{"formula": "gas-phase reaction IrCl3 + NH3 → IrCl2(NH2) + HCl", "xc": "transition-state theory on ωB97M(2)//PBE0-D3(BJ)", "remark": "not checked against measurements; the products need a change of spin; the barrier from the reactants' complex may be much higher", "log10 of the reaction frequency per molecule (s⁻¹) in 100 Pa of co-reactant at 200 °C": 2.4, "log10 of the reaction frequency per molecule (s⁻¹) in 100 Pa of co-reactant at 300 °C": 2.5, "log10 of the reaction frequency per molecule (s⁻¹) in 100 Pa of co-reactant at 400 °C": 2.7}
{"formula": "gas-phase reaction HfH4 + NH3 → HfH3(NH2) + H2", "xc": "transition-state theory on PBE0-D3(BJ)", "remark": "not checked against measurements; the reactants first form a complex; the barrier from the reactants' complex may be much higher", "log10 of the reaction frequency per molecule (s⁻¹) in 100 Pa of co-reactant at 300 °C": 6.9, "log10 of the reaction frequency per molecule (s⁻¹) in 100 Pa of co-reactant at 400 °C": 6.5}
{"formula": "the gas-phase reaction Rh(thd)3 + NH3 → Rh(NH2)(thd)2 + Hthd", "case": "thd: 2,2,6,6-tetramethyl-3,5-heptanedionato", "xc": "transition-state theory on r2SCAN-D4//PBE0-D3(BJ)", "remark": "not checked against measurements; the saddle lies below the separated products; a lower saddle may have been missed; the barrier from the reactants' complex may be much higher", "log10 of the reaction frequency per molecule (s⁻¹) in 100 Pa of co-reactant at 200 °C": -11.4, "log10 of the reaction frequency per molecule (s⁻¹) in 100 Pa of co-reactant at 300 °C": -9.0, "log10 of the reaction frequency per molecule (s⁻¹) in 100 Pa of co-reactant at 400 °C": -7.3}
{"formula": "the gas-phase reaction SiH3(NMe2) + HF → SiH3F + HNMe2", "xc": "transition-state theory on ωB97M(2)//PBE0-D3(BJ)", "remark": "not checked against measurements; the barrier from the reactants' complex may be much higher", "log10 of the reaction frequency per molecule (s⁻¹) in 100 Pa of co-reactant at 200 °C": 1.3, "log10 of the reaction frequency per molecule (s⁻¹) in 100 Pa of co-reactant at 300 °C": 1.4, "log10 of the reaction frequency per molecule (s⁻¹) in 100 Pa of co-reactant at 400 °C": 1.5}
{"formula": "gas-phase reaction Si(NCO)4 + NH3 → Si(NCO)3(NH2) + HNCO", "xc": "transition-state theory on PBE0-D3(BJ)", "remark": "not checked against measurements; the barrier from the reactants' complex may be much higher", "log10 of the reaction frequency per molecule (s⁻¹) in 100 Pa of co-reactant at 200 °C": -9.1, "log10 of the reaction frequency per molecule (s⁻¹) in 100 Pa of co-reactant at 300 °C": -7.2, "log10 of the reaction frequency per molecule (s⁻¹) in 100 Pa of co-reactant at 400 °C": -5.9}
{"formula": "gas-phase reaction Sb(SiMe3)3 + NH3 → Sb(SiMe3)2(NH2) + SiHMe3", "xc": "transition-state theory on r2SCAN-D4//PBE0-D3(BJ)", "remark": "not checked against measurements; the barrier from the reactants' complex may be much higher", "log10 of the reaction frequency per molecule (s⁻¹) in 100 Pa of co-reactant at 200 °C": -21.3, "log10 of the reaction frequency per molecule (s⁻¹) in 100 Pa of co-reactant at 300 °C": -17.1, "log10 of the reaction frequency per molecule (s⁻¹) in 100 Pa of co-reactant at 400 °C": -14.1}
{"formula": "gas-phase reaction Ta(NEt2)5 + NH3 → Ta(NH2)(NEt2)4 + HNEt2", "xc": "transition-state theory on ωB97M(2)//PBE0-D3(BJ)", "remark": "not checked against measurements; the barrier from the reactants' complex may be much higher", "log10 of the reaction frequency per molecule (s⁻¹) in 100 Pa of co-reactant at 200 °C": -2.5, "log10 of the reaction frequency per molecule (s⁻¹) in 100 Pa of co-reactant at 300 °C": -1.8, "log10 of the reaction frequency per molecule (s⁻¹) in 100 Pa of co-reactant at 400 °C": -1.2}
{"formula": "gas-phase reaction Sb(NEtMe)3 + H2O → Sb(NEtMe)2(OH) + HNEtMe", "xc": "transition-state theory on ωB97M(2)//PBE0-D3(BJ)", "remark": "not checked against measurements; the barrier from the reactants' complex may be much higher", "log10 of the reaction frequency per molecule (s⁻¹) in 100 Pa of co-reactant at 200 °C": -1.1, "log10 of the reaction frequency per molecule (s⁻¹) in 100 Pa of co-reactant at 300 °C": -0.5, "log10 of the reaction frequency per molecule (s⁻¹) in 100 Pa of co-reactant at 400 °C": -0.1}
{"formula": "the gas-phase reaction RhCl(CO)2 + H2 → RhH(CO)2 + HCl", "xc": "transition-state theory on CCSD(T)//PBE0-D3(BJ)", "remark": "not checked against measurements; the saddle lies below the separated products; a lower saddle may have been missed; oxidative addition wasn't searched", "log10 of the reaction frequency per molecule (s⁻¹) in 100 Pa of co-reactant at 200 °C": 0.1, "log10 of the reaction frequency per molecule (s⁻¹) in 100 Pa of co-reactant at 300 °C": 1.6, "log10 of the reaction frequency per molecule (s⁻¹) in 100 Pa of co-reactant at 400 °C": 2.1}
{"formula": "gas-phase reaction ZrBr4 + H2S → ZrBr3(SH) + HBr", "xc": "transition-state theory on ωB97M-V//PBE0-D3(BJ)", "remark": "not checked against measurements; the barrier from the reactants' complex may be much higher", "log10 of the reaction frequency per molecule (s⁻¹) in 100 Pa of co-reactant at 200 °C": -4.4, "log10 of the reaction frequency per molecule (s⁻¹) in 100 Pa of co-reactant at 300 °C": -3.0, "log10 of the reaction frequency per molecule (s⁻¹) in 100 Pa of co-reactant at 400 °C": -2.0}
{"formula": "gas-phase reaction Si2Cl6 + H2O → SiCl3(OH) + SiHCl3", "xc": "transition-state theory on CCSD(T)//PBE0-D3(BJ)", "remark": "not checked against measurements; the barrier from the reactants' complex may be much higher", "log10 of the reaction frequency per molecule (s⁻¹) in 100 Pa of co-reactant at 200 °C": -14.8, "log10 of the reaction frequency per molecule (s⁻¹) in 100 Pa of co-reactant at 300 °C": -11.7, "log10 of the reaction frequency per molecule (s⁻¹) in 100 Pa of co-reactant at 400 °C": -9.5}
{"formula": "gas-phase reaction Rh(acnac)3 + H2 → RhH(acnac)2 + Hacnac", "case": "acnac: 4-methylamino-3-penten-2-onato", "xc": "transition-state theory on ωB97M-V//PBE0-D3(BJ)", "remark": "not checked against measurements; oxidative addition wasn't searched", "log10 of the reaction frequency per molecule (s⁻¹) in 100 Pa of co-reactant at 200 °C": -15.0, "log10 of the reaction frequency per molecule (s⁻¹) in 100 Pa of co-reactant at 300 °C": -11.5, "log10 of the reaction frequency per molecule (s⁻¹) in 100 Pa of co-reactant at 400 °C": -9.1}
{"formula": "gas-phase reaction Mo(OEt)6 + NH3 → Mo(NH2)(OEt)5 + EtOH", "xc": "transition-state theory on PBE0-D3(BJ)", "remark": "not checked against measurements; the barrier from the reactants' complex may be much higher", "log10 of the reaction frequency per molecule (s⁻¹) in 100 Pa of co-reactant at 200 °C": -9.1, "log10 of the reaction frequency per molecule (s⁻¹) in 100 Pa of co-reactant at 300 °C": -7.3, "log10 of the reaction frequency per molecule (s⁻¹) in 100 Pa of co-reactant at 400 °C": -5.9}
{"formula": "gas-phase reaction AuMe3(PMe3) + H2O → AuMe2(OH)(PMe3) + CH4", "xc": "transition-state theory on PBE0-D3(BJ)", "remark": "not checked against measurements; the barrier from the reactants' complex may be much higher", "log10 of the reaction frequency per molecule (s⁻¹) in 100 Pa of co-reactant at 200 °C": -11.8, "log10 of the reaction frequency per molecule (s⁻¹) in 100 Pa of co-reactant at 300 °C": -9.2, "log10 of the reaction frequency per molecule (s⁻¹) in 100 Pa of co-reactant at 400 °C": -7.4}
{"formula": "gas-phase reaction SnEt4 + H2O → SnEt3(OH) + C2H6", "xc": "transition-state theory on r2SCAN-D4//PBE0-D3(BJ)", "remark": "not checked against measurements; the barrier from the reactants' complex may be much higher", "log10 of the reaction frequency per molecule (s⁻¹) in 100 Pa of co-reactant at 200 °C": -10.4, "log10 of the reaction frequency per molecule (s⁻¹) in 100 Pa of co-reactant at 300 °C": -8.1, "log10 of the reaction frequency per molecule (s⁻¹) in 100 Pa of co-reactant at 400 °C": -6.5}
{"formula": "gas-phase reaction Ru(EtCp)Me(CO)2 + SiH4 → Ru(EtCp)H(CO)2 + SiH3Me", "xc": "transition-state theory on PBE0-D3(BJ)", "remark": "not checked against measurements; oxidative addition wasn't searched", "log10 of the reaction frequency per molecule (s⁻¹) in 100 Pa of co-reactant at 200 °C": -20.2, "log10 of the reaction frequency per molecule (s⁻¹) in 100 Pa of co-reactant at 300 °C": -16.3, "log10 of the reaction frequency per molecule (s⁻¹) in 100 Pa of co-reactant at 400 °C": -13.5}
{"formula": "gas-phase reaction GeBr4 + H2S → GeBr3(SH) + HBr", "xc": "transition-state theory on ωB97M-V//PBE0-D3(BJ)", "remark": "not checked against measurements; the barrier from the reactants' complex may be much higher", "log10 of the reaction frequency per molecule (s⁻¹) in 100 Pa of co-reactant at 200 °C": -12.0, "log10 of the reaction frequency per molecule (s⁻¹) in 100 Pa of co-reactant at 300 °C": -9.4, "log10 of the reaction frequency per molecule (s⁻¹) in 100 Pa of co-reactant at 400 °C": -7.5}
{"formula": "the gas-phase reaction WEt6 + NH3 → WEt5(NH2) + C2H6", "xc": "transition-state theory on ωB97M-V//PBE0-D3(BJ)", "remark": "not checked against measurements; the barrier from the reactants' complex may be much higher", "log10 of the reaction frequency per molecule (s⁻¹) in 100 Pa of co-reactant at 200 °C": -6.1, "log10 of the reaction frequency per molecule (s⁻¹) in 100 Pa of co-reactant at 300 °C": -4.6, "log10 of the reaction frequency per molecule (s⁻¹) in 100 Pa of co-reactant at 400 °C": -3.5}
{"formula": "the gas-phase reaction GeF4 + H2O → GeF3(OH) + HF", "xc": "transition-state theory on ωB97M(2)//PBE0-D3(BJ)", "remark": "not checked against measurements; the barrier from the reactants' complex may be much higher", "log10 of the reaction frequency per molecule (s⁻¹) in 100 Pa of co-reactant at 200 °C": -3.1, "log10 of the reaction frequency per molecule (s⁻¹) in 100 Pa of co-reactant at 300 °C": -2.0, "log10 of the reaction frequency per molecule (s⁻¹) in 100 Pa of co-reactant at 400 °C": -1.2}
{"formula": "gas-phase reaction SiH3(NSi2H6) + H2O → SiH3(OH) + disilazane", "case": "NSi2H6: disilylamido", "xc": "transition-state theory on PBE0-D3(BJ)", "remark": "not checked against measurements; the barrier from the reactants' complex may be much higher", "log10 of the reaction frequency per molecule (s⁻¹) in 100 Pa of co-reactant at 200 °C": -8.5, "log10 of the reaction frequency per molecule (s⁻¹) in 100 Pa of co-reactant at 300 °C": -6.6, "log10 of the reaction frequency per molecule (s⁻¹) in 100 Pa of co-reactant at 400 °C": -5.2}
{"formula": "gas-phase reaction Sn(iPr-amd)2 + H2O → Sn(OH)(iPr-amd) + HiPr-amd", "case": "iPr-amd: N,N'-diisopropylacetamidinato", "xc": "transition-state theory on r2SCAN-D4//ωB97M-V", "remark": "not checked against measurements; the saddle lies below the separated products; the reactants first form a complex; the barrier from the reactants' complex may be much higher", "log10 of the reaction frequency per molecule (s⁻¹) in 100 Pa of co-reactant at 200 °C": 3.3, "log10 of the reaction frequency per molecule (s⁻¹) in 100 Pa of co-reactant at 300 °C": 3.0, "log10 of the reaction frequency per molecule (s⁻¹) in 100 Pa of co-reactant at 400 °C": 2.9}
{"formula": "the gas-phase reaction Ge(dmamp)2 + H2O → Ge(OH)(dmamp) + Hdmamp", "case": "dmamp: 1-dimethylamino-2-methyl-2-propoxo", "xc": "transition-state theory on ωB97M-V//PBE0-D3(BJ)", "remark": "not checked against measurements; the barrier from the reactants' complex may be much higher", "log10 of the reaction frequency per molecule (s⁻¹) in 100 Pa of co-reactant at 200 °C": -4.6, "log10 of the reaction frequency per molecule (s⁻¹) in 100 Pa of co-reactant at 300 °C": -3.5, "log10 of the reaction frequency per molecule (s⁻¹) in 100 Pa of co-reactant at 400 °C": -2.7}
{"formula": "gas-phase reaction W(OEt)6 + NH3 → W(NH2)(OEt)5 + EtOH", "xc": "transition-state theory on r2SCAN-D4//PBE0-D3(BJ)", "remark": "not checked against measurements; the barrier from the reactants' complex may be much higher", "log10 of the reaction frequency per molecule (s⁻¹) in 100 Pa of co-reactant at 200 °C": -9.9, "log10 of the reaction frequency per molecule (s⁻¹) in 100 Pa of co-reactant at 300 °C": -7.9, "log10 of the reaction frequency per molecule (s⁻¹) in 100 Pa of co-reactant at 400 °C": -6.4}
{"formula": "gas-phase reaction Al(Me-amd)3 + H2O → Al(OH)(Me-amd)2 + HMe-amd", "case": "Me-amd: N,N'-dimethylacetamidinato", "xc": "transition-state theory on r2SCAN-D4//PBE0-D3(BJ)", "remark": "not checked against measurements; the saddle lies below the separated products; the reactants first form a complex; the barrier from the reactants' complex may be much higher", "log10 of the reaction frequency per molecule (s⁻¹) in 100 Pa of co-reactant at 200 °C": 3.9, "log10 of the reaction frequency per molecule (s⁻¹) in 100 Pa of co-reactant at 300 °C": 3.4, "log10 of the reaction frequency per molecule (s⁻¹) in 100 Pa of co-reactant at 400 °C": 3.0}